DFT results

| compound | symmetry | case | method | remark | result | lab value |
|---|---|---|---|---|---|---|
| VGeO4 | I41md | - | r2SCAN | - | lattice parameter a 6.234 Å; lattice parameter c 5.897 Å; calculated density 5.437 g/cc; average nearest-neighbor distance 1.879 Å | - |
| TiAl2SrO6 | #155 | - | SevenNet-l3i5 (machine-learned potential) | - | lowest optical phonon frequency at Γ (imaginary shown as negative) -316.2 cm^-1 | - |
| Al2Ba2O5 | #123 | - | LDA | - | average volume per atom 13.0 Å³ per atom | - |
| HfZrCo4 | P-3m1 | - | MACE-MPA-0 (machine-learned potential) | - | lowest optical phonon frequency at Γ (imaginary shown as negative) 64.49 cm^-1 | - |
| TiCu2Al | P4/mmm | P4/mmm order with 67% unlike pairs | PBEsol+DMFT | - | largest persistent d-electron local moment in the paramagnet 0.311 μ_B; maximum instantaneous local moment of a d shell 1.704 μ_B; effective mass enhancement 1.210 | - |
| CrNi3Al2 | Cmmm | spins up-up-down | PBEsol | - | net magnetic moment μ 0.20 μ_B/atom | - |
| Sn2Mn2Lu | #139 | - | r2SCAN | not the ground state | electronic density of states near the Fermi level (within about 0.2 eV) 0.461 states/eV per atom; spin polarization ratio near the Fermi energy -54.01 %; highest spin magnetic moment among all atomic sites 3.942 μ_B | - |
| PbSnLi8O8 | #38 | - | r2SCAN | - | enthalpy of formation -1.93 eV per atom | - |
| ZnCd3O4 | #65 | - | MACE-MPA-0 (machine-learned potential) | - | average volume per atom 12.8 Å³ per atom | - |
| δ-GaSe | P63mc | +2.4% shear strain between [11-20] and [0001] | rev-vdW-DF2 | - | electron effective mass m* 0.10 mₑ | unstrained GaSe (phase not stated): electron mass 0.3 m_e (along c, direct-gap conduction band minimum) |
| BiScO3 | #9 | +1.5% [001] uniaxial strain, lateral dimensions fixed | MACE-MPA-0+D3(BJ) (machine-learned potential) | - | elastic strain energy 1.979 meV per atom; uniaxial stress (+ tensile, − compressive) 3.034 GPa | - |
| Zn8SSe7 | P3m1 | - | HSE06 | - | electron effective mass m* 0.14 mₑ | - |